- (100) KNOF2 surface (#62), N-terminated, with O beneath, from the bulk band edges: r²SCAN E_vac − E_CBM 2.92 eV
- (0001) CaCrTeO6 surface (#163), terminated by a half-occupied layer of Ca, with 3 O beneath, from the bulk band edges: r²SCAN ionisation energy 4.56 eV
- paralaurionite (lead hydroxide chloride), carbon dopant on an oxygen site: DD-RSH-CAM (remark: further charges may be stable) charge-state transition level (+/0) referenced to the VBM 2.83 eV, charge-state transition level (+/0) under the CBM 1.78 eV, charge-state transition level (0/2-) referenced to the VBM 3.09 eV, charge-state transition level (0/2-) under the CBM 1.52 eV
- BaPdTeO6 (P312): r2SCAN with HSE06 band edges (remark: only lower bounds) p-type pinning energy E_pin(p) − E_VBM 1.38 eV, n-type doping limit (E_CBM − E_F) -0.44 eV